HSE06+BSE gives monoclinic SnFBr (No. 11) a refractive index at λ = 589 nm from the Bethe–Salpeter equation of 2.814.

DFT-PBEsol predicts that monoclinic Mn2Co2PtNi3 intermetallic (No. 12) (remark: not the ground state) has a formation energy of -0.02 eV per atom.

DFT (r2SCAN) gives monoclinic PtAuAg10 intermetallic (No. 8) a near-Fermi-level density of states (DOS, window half-width ≈ 0.4 eV) of 0.275 states/eV per atom.

DFT-PBEsol predicts that tetragonal MnFeIr2Co2In2 (No. 115) has a near-Fermi-level density of states (DOS, window half-width ≈ 0.2 eV) of 0.339 states/eV per atom, a degree of spin polarisation around E_F of 37.72 % and a maximum spin magnetic moment on a single atom of 3.308 Bohr magnetons.

DFT (LDA) gives tetragonal cerium zinc nitride (Ce3ZnN) (No. 123) (lattice parameters set to La3ZnN values) a near-Fermi-level density of states (DOS, window half-width ≈ 0.2 eV) of 3.445 states/eV per atom and a maximum spin magnetic moment on a single atom of 0.001 Bohr magnetons.

hybrid DFT (HSE06) predicts that tetragonal calcium tin niobium oxide (CaSnNb2O8) (No. 119) has a volume of 13.6 Å^3/atom.

PET-MAD-S 1.6 (machine-learned potential) gives Sn6CuTe2 (P-62m) a formation energy of 0.15 eV per atom.

HSE06+D3 predicts that triclinic C4H8N2O2Se (No. 2) (+1% (010) biaxial strain, out-of-plane dimension fixed) (remark: doubtful: the cell may not be fully relaxed) has a direction-averaged hole mass m_h (harmonic mean) of 4.270 m0.

DFT (LDA) predicts that rhombohedral strontium scandium hafnium oxide (SrSc2HfO6) (No. 148) has a theoretical electronic band gap of 4.30 eV.

PBEsol+DMFT gives tetragonal Ni3Au intermetallic (No. 139) a largest local d moment surviving at long times in the paramagnet of 0.389 Bohr magnetons, a maximum short-time (τ = 0) d-shell moment of 1.026 Bohr magnetons and an effective mass enhancement of 2.596.

DFT (r2SCAN) gives cubic potassium thallium ruthenium fluoride (KTlRuF6) (No. 216) a lattice parameter along the a axis of 8.400 Å, a calculated density of 5.139 g cm⁻³ and a nearest-neighbor distance averaged over all atoms of 2.162 Å.

PET-OMat-S (machine-learned potential) gives tetragonal Hf2NbGa2 intermetallic (No. 127) an elastic tensor component C44 of 96.73 GPa, a Voigt-Reuss-Hill Poisson ratio ν_VRH of 0.276, a polycrystalline longitudinal sound velocity of 4.612 km s⁻¹, a transverse wave speed c_T in a polycrystalline solid of 2.566 km s⁻¹ and a Debye temperature from elastic constants of 321.2 K.

MACE-MPA-0 (machine-learned potential) predicts that monoclinic Ag3InP2O8 (No. 12) (-1.5% biaxial strain parallel to (001)) has a strain energy of 1.966 meV per atom and a direction-averaged in-plane stress σ_ip (positive for tension) of -1.569 GPa.

PBEsol+D3(BJ) gives rhombohedral In2Al3AsBi4 (No. 160) a volume of 31.4 Å^3/atom.

HSE06+D3 predicts that orthorhombic CBrN (No. 59) (+0.8% biaxial strain parallel to (010)) has a volume of 24.1 Å^3/atom.

PBEsol+D3 predicts that rhombohedral lutetium telluride (Lu2Te3) (No. 166) has an electron band mass of 0.33 m0.